crystal, space group, system, functional, remark, result
β-gallium(III) oxide, #12, "complex of a lithium-on-gallium substitution and an aluminum-on-gallium substitution, charge +1, spin 3/2, on the Ga site with 4 O at a mean 1.84 Å and the Ga site with 6 O at a mean 2.00 Å, about C1 symmetry, nucleus: O with 3 Ga at 1.85 to 2.01 Å, 4.93 Å from the atom with the most spin", r2SCAN on HSE06 geometries, the ground state is unsure, ¹⁷O NQCC 2.57 MHz; atomic spin population (Voronoi partitioning) 0.172 electrons
baddeleyite (zirconium dioxide), -, "gallium-on-zirconium substitution, charge +1, spin 1, about C1 symmetry, nucleus: O with 3 Zr at 2.03 to 2.18 Å, 2.89 Å from the atom with the most spin", r2SCAN on HSE06 geometries, "a lower, rearranged state exists", ¹⁷O NQCC -1.06 MHz; atomic spin population (Voronoi partitioning) 0.035 electrons
hexagonal La2O3, P-3m1, "Sc on La's site, charge +1, spin 1/2, about Cs symmetry, nucleus: O with 4 La at 2.38 to 2.46 Å, 3.0 Å from the atom with the most spin, mean of 2 alike", r2SCAN on HSE06 geometries, -, ¹⁷O NQCC -0.82 MHz; atomic spin population (Voronoi partitioning) 0.030 electrons
rutile (titanium dioxide), -, "complex of interstitial hydrogen and an aluminum-on-titanium substitution, charge -1, spin 1/2, about C1 symmetry, nucleus: O with 3 Ti at 1.87 to 2.03 Å, 2.03 Å from the atom with the most spin, the lower in isotropic coupling's size of 2 such", DD-PBE0 on HSE06 geometries, "the sign means little, as η is near 1", ¹⁷O NQCC 1.25 MHz
hafnon (hafnium silicate), -, "complex of an yttrium-on-hafnium substitution and a boron-on-silicon substitution, charge -1, spin 1/2, about Cs symmetry, nucleus: O with 1 Si at 1.63 Å and 2 Hf at 2.12 to 2.24 Å, 4.56 Å from the atom with the most spin, mean of 2 alike", DD-PBE0 on HSE06 geometries, "the sign means little, as η is near 1", ¹⁷O NQCC -2.79 MHz
h-boron nitride, #194, "complex of a boron vacancy and an oxygen-on-nitrogen substitution, at the measured lattice, charge -1, spin 1/2, about C2v symmetry, nucleus: O with 2 B at 1.36 to 1.37 Å, part of the defect, 2.71 Å from the atom with the most spin", r2SCAN on HSE06 geometries, -, ¹⁷O NQCC 5.92 MHz; atomic spin population (Voronoi partitioning) 0.001 electrons
sapphire (aluminum oxide), -, "tantalum-on-aluminum substitution, charge +1, spin 1/2, about C1 symmetry, nucleus: O with 3 Al at 1.84 to 2.01 Å and 1 Ta at 1.99 Å, 1.99 Å from the atom with the most spin", r2SCAN on HSE06 geometries, -, ¹⁷O NQCC 1.70 MHz; atomic spin population (Voronoi partitioning) 0.071 electrons
monoclinic HfO2, P21/c, "interstitial Rh, charge +2, spin 1/2, about Ci symmetry, nucleus: O with 3 Hf at 2.04 to 2.12 Å, 4.99 Å from the atom with the most spin, mean of 2 alike", r2SCAN on HSE06 geometries, -, ¹⁷O NQCC -0.63 MHz; atomic spin population (Voronoi partitioning) 0.004 electrons
zircon-type ZrSiO4, -, "interstitial hydrogen, charge 0, spin 1/2, about C1 symmetry, nucleus: O with 1 Si at 1.61 Å and 2 Zr at 2.21 to 2.22 Å, 2.22 Å from the atom with the most spin", HSE, "this charge is never the stable one; the sign means little, as η is near 1", ¹⁷O NQCC -2.69 MHz; asymmetry of the EFG tensor 0.92
HfZrO4, Pc, "S on O's site, polar orthorhombic phase, Hf and Zr in alternate (001) planes, charge +1, spin 1/2, on the O site with 2 Hf and 1 Zr at a mean 2.11 Å, about C1 symmetry, nucleus: O with 2 Hf at 2.05 to 2.26 Å and 1 Zr at 2.17 Å, 2.74 Å from the atom with the most spin", r2SCAN on HSE06 geometries, this charge is never the stable one, ¹⁷O NQCC 1.94 MHz; atomic spin population (Voronoi partitioning) 0.117 electrons
gallium nitride (GaN), -, "complex of an oxygen-on-nitrogen substitution and a manganese-on-gallium substitution, charge +1, spin 2, about Cs symmetry, nucleus: O with 3 Ga at 1.99 to 2.00 Å and 1 Mn at 2.15 Å, part of the defect, 2.15 Å from the atom with the most spin", r2SCAN on HSE06 geometries, -, ¹⁷O NQCC 2.27 MHz; atomic spin population (Voronoi partitioning) 0.082 electrons
4H-silicon carbide, -, "complex of interstitial oxygen and a magnesium-on-silicon substitution, 4H polytype, charge +1, spin 1/2, on the quasi-cubic site of Si, about C1 symmetry, nucleus: O with 1 C at 1.31 Å, 1 Si at 1.70 Å and 1 Mg at 1.99 Å, part of the defect, 2.96 Å from the atom with the most spin", HSE, -, ¹⁷O NQCC 9.58 MHz; asymmetry of the EFG tensor 0.44; atomic spin population (Voronoi partitioning) 0.001 electrons; site-projected net spin of p character (PAW sphere) 0.001 electrons
magnesium oxide (MgO), -, "complex of a sodium-on-magnesium substitution and a boron-on-magnesium substitution, charge +1, spin 1/2, about C1 symmetry, nucleus: O with 5 Mg at 2.02 to 2.06 Å, 3.14 Å from the atom with the most spin", r2SCAN on HSE06 geometries, -, ¹⁷O NQCC 0.76 MHz; atomic spin population (Voronoi partitioning) 0.043 electrons
α-quartz silica, -, "complex of interstitial lithium and a magnesium-on-silicon substitution, charge +1, spin 1, about C2 symmetry, nucleus: O with 1 Si at 1.68 Å and 1 Mg at 1.96 Å, with the most spin, mean of 2 alike", r2SCAN on HSE06 geometries, the ground state is unsure, ¹⁷O NQCC -13.1 MHz; atomic spin population (Voronoi partitioning) 0.779 electrons
wurtzite ZnO, P63mc, "S on O's site next to a vacancy of Zn, charge +1, spin 1/2, about C1 symmetry, nucleus: O with 1 S at 1.63 Å and 2 Zn at 2.09 to 2.14 Å, 1.63 Å from the atom with the most spin", r2SCAN on HSE06 geometries, -, ¹⁷O NQCC -10.3 MHz; atomic spin population (Voronoi partitioning) 0.088 electrons
rutile germania, #136, "mercury-on-germanium substitution, charge 0, spin 1, about D2h symmetry, nucleus: O with 2 Ge at 1.84 to 1.87 Å and 1 Hg at 2.08 Å, 2.08 Å from the atom with the most spin, mean of 4 alike", r2SCAN on HSE06 geometries, -, ¹⁷O NQCC 9.15 MHz; atomic spin population (Voronoi partitioning) 0.220 electrons
InGaZnO4, P2/m, "Li on Zn's site next to interstitial F, Ga and Zn ordered in rows, charge +1, spin 3/2, about C1 symmetry, nucleus: O with 2 Ga at 1.85 to 2.10 Å, 3.9 Å from the atom with the most spin", r2SCAN on HSE06 geometries, -, ¹⁷O NQCC -7.01 MHz; atomic spin population (Voronoi partitioning) 0.519 electrons